DFT results

1. LiBrF6 (space group #166): hybrid DFT (HSE06) energy of formation -1.30 eV/atom
2. CaNiZnAl2 (space group I4mm), on the lattice of SrNiZnAl2: PET-OMat-S (machine-learned potential) (remark: without LO-TO splitting) top optical phonon 283 cm-1
3. Sc2PdRh (space group #123): DFT (PBEsol) bulk modulus 136 GPa
4. ScSbSe (space group #129), uniaxial strain ε = +4.5% along [001]: r2SCAN+SOC density of states within about 0.2 eV of the Fermi level 0.420 states/eV per atom, uniaxial stress, positive in tension 3.822 GPa
5. AuGaTe2 (space group #1), -1% biaxial strain parallel to (001): rVV10 volume 30.2 Å³/atom
6. NaK2Rb2F5 (space group C2/m): DFT (PBEsol) mean electron mass 0.51 m_e
7. TaZrWMo (space group #99): DFT (PBEsol) bulk modulus 201 GPa
8. Sc2SbTe (space group #123): DFT (r2SCAN) resistivity times mean free path, ρλ (in the basal plane) 17.44 10⁻¹⁶ Ω m², resistivity times mean free path, ρλ (along c) 17.89 10⁻¹⁶ Ω m²
9. Zn2GeSeS3 (space group #8): DFT (PBEsol) volume 21.4 Å³/atom
10. Ir2Te (space group #194): SOGGA energy of formation 0.35 eV/atom
11. Mg6SSe5 (space group #12): evGW@r2SCAN calculated band gap 3.58 eV
12. RuPSe (space group #14): BLYP (remark: doubtful: the gap is so narrow that the bands may be crossed or inverted) calculated smallest direct gap 0.597 eV
13. MgTe (space group F-43m): HSE06+BSE refractive index at 589 nm with excitons 2.773
14. K2Li2STe (space group P4mm): DFT (r2SCAN) highest zone-centre vibration of the computed cell 402.5 cm⁻¹
15. ordered Sc0.25Ga0.25Al0.5N (space group #156): WC (remark: doubtful: it includes the strain energy of another functional's geometry) energy of formation -1.45 eV/atom
16. NbCu2 (space group #191): DFT (r2SCAN) density 8.989 g/cm³, mean distance to the nearest neighbour 2.502 Å, lattice constant a 4.259 Å, lattice constant c 2.587 Å, mean distance from the Cu site to its 11 nearest neighbours 2.656 Å
17. ordered Ta1.75Nb0.25Pt (space group #107): r2SCAN+SOC density of states within about 0.4 eV of the Fermi level 0.750 states/eV per atom, energy of mixing from Nb2Pt and Ta2Pt in the P4/nmm structure -4.726 meV/atom
18. Li2H6S3O (space group #8): HSE06+D3 (remark: doubtful: the cell and its end members may not have kept one structure) energy of mixing from LiH3O2 and LiH3S2 in the C2/m structure 61.35 meV/atom
19. HfTaNbC3 (space group P3m1): PET-MAD-S 1.6 (machine-learned potential) shear modulus (Hill average) 160.4 GPa, Young's modulus (Hill average) 396.2 GPa, elastic constant C11 458.2 GPa, elastic constant C12 131.4 GPa, elastic constant C13 165.3 GPa, elastic constant C33 401.4 GPa
20. Li2BeSiTe4 (space group #82): HISS mean electron mass 0.57 m_e
21. CoNi2Si6 (space group #164): TM calculated band gap 0.00 eV
22. HfMoNi2Ge4 (space group #99): PET-OMat-S (machine-learned potential) bulk modulus 139 GPa
23. HfTaNb (space group #156): DFT (PBEsol) phonon-limited resistivity at 300 K 51.6 μΩ cm
24. ordered Rb0.5Cs0.5TlBr0.5Cl1.5 (space group #6): EV93 mean electron mass 0.55 m_e
25. CsNaMoCl6 (space group #149): DFT (PBEsol) transverse speed of sound in a polycrystal 1.100 km/s, elastic Debye temperature 115.0 K
26. ordered Cd0.25Hg0.75Te (space group #38): DFT (PBEsol) energy of formation -0.16 eV/atom
27. ordered CuSn0.5Si0.5O3 (space group #25): HSE06+D3(BJ) (remark: not the ground state) net moment 0.20 μB/atom
28. ordered RbBr0.75I0.25 (space group #65): DFT (PBEsol) static permittivity 5.5
29. ZnZrBi (space group #129): DFT (LDA) density of states within about 0.4 eV of the Fermi level 0.486 states/eV per atom
30. MoSi2-type Au2Al (space group I4/mmm), +1% biaxial strain in the (001) plane: PBEsol+SOC volume 16.2 Å³/atom
31. Ca2CdO3 (space group P-3m1): LAK energy of formation -2.65 eV/atom
32. CdAsS2Br (space group #12): vdW-DF energy of formation -0.70 eV/atom